trigonal Te, Ru_i center, Δμi = 0 for all elements, relative to the elemental phases / DFT-HSE06 (remark: an unsure finite-size correction; a lower state may be missing; a hybrid suits this metal reservoir poorly; not checked against measurements) / formation energy with Fermi level in mid gap: 1.18 eV / most stable charge with Fermi level in mid gap: 0.00 e / formation energy with Fermi level at valence band top (charge +2): 0.66 eV / formation energy with Fermi level at valence band top (charge +1): 0.83 eV / formation energy with Fermi level at valence band top (charge 0): 1.18 eV / formation energy with Fermi level at valence band top (charge -1): 1.66 eV
ordered Ge$_{0.25}$Si$_{0.75}$ (space group P$\bar{4}$m2, No. 115), Er substituting for Ge, ordered compound, μ$_i$ set to the pure elements / r²SCAN with HSE06 band edges (remark: not converged with the cell's size; the guest's 4f shell is frozen; not checked against measurements) / formation energy with Fermi level in mid gap: 2.37 eV / most stable charge with Fermi level in mid gap: -1 e
bixbyite In2O3, Ba_In center, Wyckoff site 8a, coordination number 6 with O ligands, mean distance 2.18 Å, each chemical potential equal to the energy per atom of the pure element / DFT-HSE06 (remark: a lower state may be missing; not checked against measurements) / formation energy with Fermi level in mid gap: 1.04 eV / most stable charge with Fermi level in mid gap: -1 e / formation energy with Fermi level at valence band top (charge +3): -0.06 eV / formation energy with Fermi level at valence band top (charge 0): 1.59 eV / formation energy with Fermi level at valence band top (charge -1): 2.35 eV
α-TeO2, Nb_Te center, Δμi = 0 for all elements, relative to the elemental phases / DFT-HSE06 (remark: a hybrid suits this metal reservoir poorly; not checked against measurements) / formation energy with Fermi level in mid gap: -4.87 eV / most stable charge with Fermi level in mid gap: 1 e / formation energy with Fermi level at valence band top (charge +1): -6.98 eV / formation energy with Fermi level at valence band top (charge -1): -1.78 eV